Calculated properties

When a neutral S-on-Pb antisite defect (site 1 of 2) in Pb$_3$SnS$_4$ (Amm2) (pure-element reservoirs, 24-atom supercell) is calculated with MACE-MPA-0 (machine-learned potential) (remark: doubtful: it includes the strain energy of another functional's geometry), the ΔE$_f$ is 2.2 eV.

When a neutral Ni-on-Pt antisite in PtNi5Al6 (P4/mmm) (48-atom cell, from the pure elements) is calculated with HSE06 (remark: doubtful: it includes the strain energy of another functional's geometry), the ΔE$_f$ is 0.7 eV.

We ran LDA on a neutral Si-on-Mn antisite defect (next to 10 Mn and 2 Si) in Mn$_5$Si (P-62m) (supercell size: 36 atoms, chemical potential limit: Mn-rich) (remark: doubtful: it includes the strain energy of another functional's geometry) and found that its ΔE$_f$ is 0.2 eV.

When a neutral N interstitial in Ag6Cu (I4/mmm) (35-atom cell, Cu-rich) is calculated with PET-MAD-S 1.6 (machine-learned potential), the ΔE$_f$ is 2.3 eV.

When a neutral missing W atom in ordered W$_{1.5}$Mo$_{1.5}$Al (R32) (pure-element reservoirs, 32-atom supercell) is calculated with r2SCAN, the ΔE$_f$ is 3.6 eV.

When a neutral Se vacancy (site 3 of 3) in Cd3Hg2Se5 (Cm) (30-atom cell, from the pure elements) is calculated with PET-OMAD-S (machine-learned potential), the ΔE$_f$ is 1.9 eV.

We ran PBEsol on a neutral Al-on-P antisite (next to 4 In) in In3AlN2P2 (P3m1) (32-atom cell, from the pure elements) and found that its ΔE$_f$ is 1.7 eV.

When a neutral Ga vacancy in CuZn2GaSe4 (R3m) (32-atom cell, from the pure elements) is calculated with PET-OMAD-S (machine-learned potential), the ΔE$_f$ is 0.0 eV.

We ran r2SCAN+D4 on a neutral S self-interstitial in H$_8$CdC$_4$N$_6$S$_4$ (P-1) (pure-element reservoirs, 46-atom supercell) (remark: doubtful: it includes the strain energy of another functional's geometry) and found that its ΔE$_f$ is 1.3 eV.

We ran PET-OMat-S (machine-learned potential) on a neutral Nb vacancy in NbMoS2Se2 (P-1) (24-atom cell, from the pure elements) (remark: doubtful: it includes the strain energy of another functional's geometry) and found that its ΔE$_f$ is 5.5 eV.

We ran r2SCAN+D3(BJ) on a neutral S vacancy in Zr5S2Se8 (C2/m) (30-atom cell, from the pure elements) and found that its ΔE$_f$ is 4.0 eV.

We ran r2SCAN on a neutral missing Sn atom in SnSi$_6$ (C2/m) (supercell size: 42 atoms, chemical potential limit: Sn-rich) and found that its ΔE$_f$ is 3.1 eV.